Computed values

tetragonal perovskite CsSrCl3 (100), 15.5 Å thin film by HSE → calculated minimum direct band gap 5.978 eV